First-principles data

| crystal | system | method | remark | theoretical band gap at 2 V/nm [eV] |
|---|---|---|---|---|
| a 3-layer stack of WSe2 in AbA BcB AbA stacking | sites lettered from the bottom, anions in capitals, in an applied vertical field D/ε0, positive upward, atoms held fixed | r2SCAN+rVV10 | not checked against measurements | 1.190 |
| 4-layer stack of InSe in AbbA BccB CaaC AbbA stacking | stacking written from the bottom layer up, anion sites capitalized, field D/ε0 applied normal to the layers, positive toward the top, no relaxation in the field | LDA | not checked against measurements | 0.595 |